Simulation summary

Calculations on AlHF* → AlF* + H* on D0₂₃-ZrAl3(110), Al-terminated with harmonic transition-state theory on rev-vdW-DF2 (remark: this method missed its lab check on barriers) yield a log10 of the forward rate constant in s⁻¹ (200 °C) of 10.2, a log10 of the forward rate constant in s⁻¹ (300 °C) of 10.8, a log10 of the forward rate constant in s⁻¹ (400 °C) of 11.3 and a log10 of the backward rate constant in s⁻¹ (300 °C, per site at unit coverages) of 12.1.
Calculations on the reaction Si2H6* → SiH3SiH2* + H* on Ru(10-15) precovered with 2.4 Me-amd per nm² (1.69 nm² cell, Me-amd: N,N'-dimethylacetamidinate) with harmonic transition-state theory on rev-vdW-DF2 (remark: this method missed its lab check on clean surfaces' barriers; an adsorbate has partly split; an adsorbed state may be short-lived; it may split as it lands) yield a log10 of the forward rate constant in s⁻¹ (200 °C) of 13.0, a log10 of the forward rate constant in s⁻¹ (300 °C) of 13.1 and a log10 of the forward rate constant in s⁻¹ (400 °C) of 13.1.
Calculations on the elementary step Si3H8* → SiH3SiH2* + SiH3* on CoSi(100) (Co/Si termination) precovered with 1.9 Cp per nm² (1.56 nm² cell) with harmonic transition-state theory on RPBE//rev-vdW-DF2 (remark: an adsorbate has partly split; an adsorbed state may be short-lived; it may split as it lands) yield a log10 of the forward rate constant in s⁻¹ (200 °C) of 9.7, a log10 of the forward rate constant in s⁻¹ (300 °C) of 10.3 and a log10 of the forward rate constant in s⁻¹ (400 °C) of 10.7.
Calculations on the reaction TiCpCl2* → TiCpCl* + Cl* on Si/Ti-terminated C54-TiSi2(131) (axes a < b < c) with harmonic transition-state theory on rev-vdW-DF2 (remark: this method missed its lab check on barriers) yield a log10 of the forward rate constant in s⁻¹ (200 °C) of 6.6, a log10 of the forward rate constant in s⁻¹ (300 °C) of 7.7, a log10 of the forward rate constant in s⁻¹ (400 °C) of 8.5 and a log10 of the backward rate constant in s⁻¹ (300 °C, per site at unit coverages) of 4.9.
Calculations on the reaction AlH3(N(CH3)3)* → AlH2(N(CH3)3)* + H* on Rh(111) precovered with 6.0 Cl per nm² (1.01 nm² cell) with harmonic transition-state theory on r2SCAN+rVV10//rev-vdW-DF2 (remark: the same calculation in rev-vdW-DF2 missed its lab check on clean surfaces' barriers; an adsorbed state may be short-lived; it may split as it lands; the saddle has no imaginary mode on a rigid slab; the saddle is mainly another motion than the bond's breaking; the slab's lower magnetic state isn't used; may be too fast, as any rise to the separated fragments isn't counted) yield a log10 of the forward rate constant in s⁻¹ (200 °C) of 12.6, a log10 of the forward rate constant in s⁻¹ (300 °C) of 12.6 and a log10 of the forward rate constant in s⁻¹ (400 °C) of 12.6.
Calculations on the CH2NCH* → CH2NC* + H* step on a η2-CuAl(001) slab with Al/Cu termination, Miller indices referred to axes b < c < a with harmonic transition-state theory on rev-vdW-DF2 (remark: this method missed its lab check on barriers) yield a log10 of the forward rate constant in s⁻¹ (200 °C) of -1.2, a log10 of the forward rate constant in s⁻¹ (300 °C) of 1.5, a log10 of the forward rate constant in s⁻¹ (400 °C) of 3.3 and a log10 of the backward rate constant in s⁻¹ (300 °C, per site at unit coverages) of 7.0.
With harmonic transition-state theory on optB88-vdW//rev-vdW-DF2, we obtain for the reaction Al(EtCp)(CH3)2* → Al(CH3)2* + (EtCp)* on Al-terminated NiAl(100) (remark: the same calculation in rev-vdW-DF2 missed its lab check on barriers; an adsorbate's ring lies on the surface, and has nearly left its metal; no saddle, as the path falls straight to the products) a log10 of the forward rate constant in s⁻¹ (200 °C) of 12.1, a log10 of the forward rate constant in s⁻¹ (300 °C) of 12.5 and a log10 of the forward rate constant in s⁻¹ (400 °C) of 12.7.
With harmonic transition-state theory on RPBE//rev-vdW-DF2, we obtain for *SiBr3CH3 → *SiBr2CH3 + *Br on Mo5Si3(110) (Si-terminated) (remark: an adsorbed state has a lower form, perhaps behind a barrier; DFT didn't follow the whole path; the reactant is unbound in this method, so this means little) a log10 of the forward rate constant in s⁻¹ (200 °C) of 3.8, a log10 of the forward rate constant in s⁻¹ (300 °C) of 5.3 and a log10 of the forward rate constant in s⁻¹ (400 °C) of 6.4.
With harmonic transition-state theory on optB88-vdW//rev-vdW-DF2, we obtain for the reaction SiHCl3* → SiHCl2* + Cl* on Si-terminated PtSi(011) (axes b < a < c) precovered with 15.8 Si per nm² (1.58 nm² cell) (remark: the same calculation in rev-vdW-DF2 missed its lab check on clean surfaces' barriers; the search may have missed a lower arrangement of the layer; the saddle is mainly another motion than the bond's breaking) a log10 of the forward rate constant in s⁻¹ (200 °C) of 7.2, a log10 of the forward rate constant in s⁻¹ (300 °C) of 8.1, a log10 of the forward rate constant in s⁻¹ (400 °C) of 8.7 and a log10 of the reaction probability per collision from the gas (300 °C) of -3.5.
Calculations on the reaction SiH3N(CH3)2* → SiH2N(CH3)2* + H* on Si-terminated tetragonal MoSi2(112) precovered with 4.0 N(CH3)2 per nm² (1.24 nm² cell) with harmonic transition-state theory on rev-vdW-DF2 (remark: this method missed its lab check on clean surfaces' barriers; the surface itself rearranges; may be too fast, as any rise to the separated fragments isn't counted) yield a log10 of the forward rate constant in s⁻¹ (200 °C) of -1.8, a log10 of the forward rate constant in s⁻¹ (300 °C) of 0.4, a log10 of the forward rate constant in s⁻¹ (400 °C) of 2.0 and a log10 of the reaction probability per collision from the gas (300 °C, if the layer doesn't block it) of -13.0.
Calculations on the reaction Ru(CH3C(O)CHC(CH2)O)(acac)2* → Ru(acac)2* + CH3C(O)CHC(CH2)O* on Al/Ru-terminated RuAl(110) (acac: acetylacetonate) with harmonic transition-state theory on optB88-vdW//rev-vdW-DF2 (remark: the same calculation in rev-vdW-DF2 missed its lab check on barriers; a much lower path may exist; the saddle is mainly another motion than the bond's breaking) yield a log10 of the forward rate constant in s⁻¹ (200 °C) of -0.9, a log10 of the forward rate constant in s⁻¹ (300 °C) of 1.4, a log10 of the forward rate constant in s⁻¹ (400 °C) of 3.0 and a log10 of the backward rate constant in s⁻¹ (300 °C, per site at unit coverages) of -2.1.
Calculations on the splitting of SiH3N(CH3)2* into N(CH3)2* and SiH3* on the silicon-terminated (10-12) face of TaSi2 already carrying 6.5 adsorbed iodine atoms per square nanometer (1.53 nm² cell) with harmonic transition-state theory on r2SCAN+rVV10//rev-vdW-DF2 (remark: the same calculation in rev-vdW-DF2 missed its lab check on clean surfaces' barriers; the surface itself rearranges; an adsorbed state may be short-lived; it may split as it lands; the layer rearranges into a higher form than its reference, and a lower one may exist; the search may have missed a lower arrangement of the layer; may be too fast, as any rise to the separated fragments isn't counted) yield a log10 of the forward rate constant in s⁻¹ (200 °C) of -23.4, a log10 of the forward rate constant in s⁻¹ (300 °C) of -17.8 and a log10 of the forward rate constant in s⁻¹ (400 °C) of -13.8.
With harmonic transition-state theory on optB88-vdW//rev-vdW-DF2, we obtain for the reaction CH3OH* → CH2OH* + H* on Mo(110) precovered with 1.7 C6H6 per nm² (1.75 nm² cell) (remark: the same calculation in rev-vdW-DF2 missed its lab check on clean surfaces' barriers) a log10 of the forward rate constant in s⁻¹ (200 °C) of 5.7, a log10 of the forward rate constant in s⁻¹ (300 °C) of 6.8, a log10 of the forward rate constant in s⁻¹ (400 °C) of 7.6 and a log10 of the backward rate constant in s⁻¹ (300 °C, per site at unit coverages) of 1.9.
Calculations on the reaction Hf(CH3)(Cp)* → Hf(CH3)* + (Cp)* on Si-terminated HfSi(210) (axes b < c < a) with harmonic transition-state theory on RPBE//rev-vdW-DF2 (remark: the saddle has no imaginary mode on a rigid slab; the barrier may be too low, as DFT didn't follow the whole path; a much lower path may exist; DFT didn't follow the whole path) yield a log10 of the forward rate constant in s⁻¹ (200 °C) of -13.6, a log10 of the forward rate constant in s⁻¹ (300 °C) of -9.1, a log10 of the forward rate constant in s⁻¹ (400 °C) of -5.9 and a log10 of the backward rate constant in s⁻¹ (300 °C, per site at unit coverages) of 4.5.
Calculations on the reaction Zn(C2H5)2* → Zn(C2H5)* + C2H5* on Ir(111) precovered with 6.8 Cl per nm² (1.03 nm² cell) with harmonic transition-state theory on optB88-vdW//rev-vdW-DF2 (remark: the same calculation in rev-vdW-DF2 missed its lab check on clean surfaces' barriers; an adsorbed state may be short-lived; it may split as it lands; the saddle is mainly another motion than the bond's breaking; may be too fast, as any rise to the separated fragments isn't counted) yield a log10 of the forward rate constant in s⁻¹ (200 °C) of 11.9, a log10 of the forward rate constant in s⁻¹ (300 °C) of 11.9 and a log10 of the forward rate constant in s⁻¹ (400 °C) of 11.9.
With harmonic transition-state theory on optB88-vdW//rev-vdW-DF2, we obtain for the reaction Al(C2H5)2Cl* → Al(C2H5)Cl* + C2H5* on Al/Cu-terminated θ-CuAl2(101) (remark: the same calculation in rev-vdW-DF2 missed its lab check on barriers; the saddle is mainly another motion than the bond's breaking) a log10 of the forward rate constant in s⁻¹ (200 °C) of 7.4, a log10 of the forward rate constant in s⁻¹ (300 °C) of 8.3, a log10 of the forward rate constant in s⁻¹ (400 °C) of 8.8, a log10 of the backward rate constant in s⁻¹ (300 °C, per site at unit coverages) of 8.5 and a log10 of the reaction probability per collision from the gas (300 °C) of 0.0.
With harmonic transition-state theory on optB88-vdW//rev-vdW-DF2, we obtain for SiH3N(CH3)2* → SiH2N(CH3)2* + H* on the Si-terminated CoSi2(111) surface with 1.8 PF3/nm² preadsorbed (1.12 nm² cell) (remark: the same calculation in rev-vdW-DF2 missed its lab check on clean surfaces' barriers; may be too fast, as any rise to the separated fragments isn't counted) a log10 of the forward rate constant in s⁻¹ (200 °C) of 7.2, a log10 of the forward rate constant in s⁻¹ (300 °C) of 8.1 and a log10 of the forward rate constant in s⁻¹ (400 °C) of 8.8.
Calculations on SiCl2F2(ads) → SiClF2(ads) + Cl(ads) on clean Si-terminated ZrSi2(021), axes c < a < b with harmonic transition-state theory on rev-vdW-DF2 (remark: this method missed its lab check on barriers; DFT didn't follow the whole path) yield a log10 of the forward rate constant in s⁻¹ (200 °C) of 8.9, a log10 of the forward rate constant in s⁻¹ (300 °C) of 9.4, a log10 of the forward rate constant in s⁻¹ (400 °C) of 9.8, a log10 of the backward rate constant in s⁻¹ (300 °C, per site at unit coverages) of -3.5 and a log10 of the reaction probability per collision from the gas (300 °C) of -4.4.
With harmonic transition-state theory on RPBE//rev-vdW-DF2, we obtain for H transfer to the surface (Si3H8* → SiH3SiH2SiH2* + H*) on the Si-terminated (112) slab of tetragonal WSi2 with a preadsorbed Br layer of 6.4 atoms nm⁻² (1.24 nm² cell) (remark: the surface itself rearranges; the layer has a lower arrangement that the search missed; the layer rearranges into a higher form than its reference, and a lower one may exist; the saddle is mainly another motion than the bond's breaking; the reactant is unbound in this method, so this means little) a log10 of the forward rate constant in s⁻¹ (200 °C) of -9.4, a log10 of the forward rate constant in s⁻¹ (300 °C) of -5.8 and a log10 of the forward rate constant in s⁻¹ (400 °C) of -3.2.
With harmonic transition-state theory on rev-vdW-DF2, we obtain for the reaction Hf(CH3O)(MeCp)2(CH3)* → Hf(CH3O)(MeCp)2(CH2)* + H* on Hf/N-terminated HfN(100) (remark: this method missed its lab check on barriers) a log10 of the forward rate constant in s⁻¹ (200 °C) of 2.5, a log10 of the forward rate constant in s⁻¹ (300 °C) of 4.3, a log10 of the forward rate constant in s⁻¹ (400 °C) of 5.6, a log10 of the backward rate constant in s⁻¹ (300 °C, per site at unit coverages) of 5.8 and a log10 of the reaction probability per collision from the gas (300 °C) of 0.0.
With harmonic transition-state theory on r2SCAN+rVV10//rev-vdW-DF2, we obtain for the reaction H2* + I* → HI* + H* on Al-terminated Al3Ta(110) precovered with 6.5 I per nm² (1.4 nm² cell) (remark: the same calculation in rev-vdW-DF2 missed its lab check on clean surfaces' barriers; the layer rearranges into a higher form than its reference, and a lower one may exist; an adsorbed state may be short-lived; the layer has a lower arrangement that the search missed; only an estimate, as no saddle converged) a log10 of the forward rate constant in s⁻¹ (200 °C, per site at unit coverages) of -1.9, a log10 of the forward rate constant in s⁻¹ (300 °C, per site at unit coverages) of 0.1 and a log10 of the forward rate constant in s⁻¹ (400 °C, per site at unit coverages) of 1.5.
Calculations on SiH3N(CH3)2* → N(CH3)2* + SiH3* on PF3-precovered (2.6 nm⁻²) Ni/Si-terminated NiSi(111) (1.16 nm² cell) with harmonic transition-state theory on rev-vdW-DF2 (remark: this method missed its lab check on clean surfaces' barriers; the layer rearranges into a higher form than its reference, and a lower one may exist; an adsorbed state may be short-lived; the saddle has no imaginary mode on a rigid slab; may be too fast, as any rise to the separated fragments isn't counted) yield a log10 of the forward rate constant in s⁻¹ (200 °C) of 10.5, a log10 of the forward rate constant in s⁻¹ (300 °C) of 11.0 and a log10 of the forward rate constant in s⁻¹ (400 °C) of 11.3.